DFT results

[HSEsol] Ti6PdSb in Pm-3, #200, Mg-for-Ti substitution, 16.7% Mg: density of states within about 0.4 eV of the Fermi level = 0.550 states/eV per atom
[PBEsol] MgYLuNi9 in R3m, #160: bulk modulus = 157 GPa